Calculations on LuLaH2O2S2 [Pm, no. 6] with LAK (remark: doubtful) yield a hole eff. mass (directional harmonic avg.) of 0.616 m_0.
Calculations on V2Sc2AsP3O16 [Cm, no. 8] (AFM, alternating (001) planes) with PBEsol yield a net magnetization of 0.0 Bohr magnetons per atom.
Calculations on Ni3CoMgO8 [R-3m, no. 166] (biaxially strained by +1.5% in the (11-20) plane) with HSE06 yield a theoretical E_g of 0.0 eV.
With optB88-vdW, we obtain for A15 Nb3Ge [Pm-3n] a formation energy per atom of -0.3 eV per atom.
Calculations on Hg2Mg2CsAs3 [Pmmm, no. 47] with HSE06 yield a theoretical E_g of 0.7 eV.
Calculations on Sc2Pd9Ga [P4/mmm] with BEEF-vdW yield a mean atomic volume of 16 Å³/atom.
With PBEsol, we obtain for Ni3Ru3Mo4 [P3m1, no. 156] an a-axis length of 2.689 angstrom, a cell length c of 21.52 angstrom, a theoretical density of 10.63 g/cm³ and an average nearest-neighbor distance ⟨d_NN⟩ of 2.587 angstrom.
With HSE06+D3, we obtain for CdSn3O4 [I4mm] (at 6 GPa) a mean atomic volume of 15 Å³/atom.